non-crystalline HfO2-ZrO2-Y2O3-SiO2 (28.4 mol% ZrO2, 9.5 mol% SiO2 and 5.3 mol% Y2O3, balance HfO2) by r2SCAN+rVV10 (remark: a learned potential made the glass) -> ε_∞ 4.25, ε(0) 18.9
non-crystalline SnO2-MgO-ZnO-WO3 (23 mol% MgO, 16 mol% ZnO and 5 mol% WO3, balance SnO2) by r2SCAN+rVV10 (remark: a learned potential made the glass) -> ε_∞ 3.96, ε(0) 14.3
amorphous Al78Y22 oxide by r2SCAN+rVV10 (remark: a learned potential made the glass) -> ε_∞ 3.01, ε(0) 10.2
non-crystalline Sn0.76Zn0.13Ge0.11O1.87 by r2SCAN+rVV10 (remark: a learned potential made the glass) -> ε_∞ 4.21, ε(0) 14.3
non-crystalline Si28Te72 by r2SCAN+rVV10 (remark: a learned potential made the glass) -> ε_∞ 8.91, ε(0) 12.4
amorphous Ge22Sb20Te33Se25 by r2SCAN+rVV10 (remark: a learned potential made the glass) -> ε_∞ 14.9, ε(0) 34.6
non-crystalline Ta2O5-La2O3 (30 mol% La2O3, balance Ta2O5) by r2SCAN+rVV10 (remark: a learned potential made the glass) -> ε_∞ 4.26, ε(0) 21.1
non-crystalline Si0.66B0.34OxNy (N/(N+O) = 0.13) by r2SCAN+rVV10 (remark: a learned potential made the glass; the cells have voids) -> ε_∞ 2.28, ε(0) 3.97